Computed values

compound  symmetry  method  result
SrLuCuS2Se  No. 63  r2SCAN meta-GGA  mean atomic volume 22.4 Å³/atom
Ta4Cr2C3  P3m1  PBEsol+DMFT  largest long-lived d-shell local moment in the paramagnetic state 0.246 μ_B; largest equal-time local magnetic moment of any d shell 1.960 μ_B; quasiparticle mass enhancement 1.214